Simulation summary

With DFT-r2SCAN, we obtain for a (10-10) slab of Au2CuNi3Sn6 (P-3m1) (d_slab = 3.5 Å) a surface energy of 0.89 J m⁻².
With r2SCAN+rVV10, we obtain for the (110) surface of FeAl (Imma) (9.6 Å film) a surface energy of 2.35 J m⁻².
Calculations on a (11-20) slab of Br6MnRbV (P312) (d_slab = 6.7 Å) with vdW-DF-cx (remark: doubtful: it includes the strain energy of another functional's geometry) yield a surface energy of 0.22 J m⁻².
Calculations on the (010) surface of Ca2AlTaO6 (P21/c) (8.1 Å film) with DFT-PBEsol yield a surface energy of 1.55 J m⁻².
With HISS, we obtain for a (10-10) slab of As2Hf6V (P-62m) (d_slab = 12.7 Å) (remark: doubtful: it includes the strain energy of another functional's geometry) a surface energy of 1.45 J m⁻².
Calculations on a (11-20) slab of AlO6RuSr (P312) (d_slab = 10.0 Å) with DFT-PBEsol yield a surface energy of 0.70 J m⁻².
Calculations on a (10-10) slab of As2LaMgNi2 (P-3m1) (d_slab = 10.7 Å) with DFT-HSE06 (remark: doubtful: it includes the strain energy of another functional's geometry) yield a surface energy of 1.39 J m⁻².
With r2SCAN+rVV10, we obtain for the (100) surface of Mo3CoNi2Si3 (Imm2) (5.5 Å film) a surface energy of 2.30 J m⁻².
Calculations on a (100) slab of gallium(II) sulfide (Pnnm) (d_slab = 10.4 Å) with DFT-r2SCAN yield a surface energy of 0.18 J m⁻².
Calculations on a (10-10) slab of Mo2Zn (P-3m1) (d_slab = 15.3 Å) with r2SCAN+D3(BJ) yield a surface energy of 3.66 J m⁻².
With r2SCAN+SOC, we obtain for a (110) slab of CuHfRhZn (F-43m) (d_slab = 8.7 Å) (remark: doubtful: it includes the strain energy of another functional's geometry) a surface energy of 1.64 J m⁻².
Calculations on a (100) slab of ordered Sn0.5Ge0.5O2 (I4_1md) (d_slab = 9.8 Å) with TM (remark: doubtful: it includes the strain energy of another functional's geometry) yield a surface energy of 1.21 J m⁻².